Computed values

With r2SCAN+rVV10, we obtain for a single Ti atom adsorbed on Ru(0001) with a monolayer of H in the fcc hollow sites a distance to the nearest H atom (at its lowest site) of 2.00 Å, a height above the clean surface's outermost atom (at its lowest site) of 0.73 Å, a Bader charge (at its lowest site) of 1.32 e and a magnitude of its Hirshfeld spin moment (at its lowest site) of 0.00 μB.
With r2SCAN+rVV10, we obtain for a single Si adatom on Si(111), with one H on each top Si atom a distance to the nearest H atom (at the easiest hop's saddle) of 2.20 Å, a height above the clean surface's outermost atom (at the easiest hop's saddle) of 0.06 Å and a magnitude of its Hirshfeld spin moment (at the easiest hop's saddle) of 0.00 μB.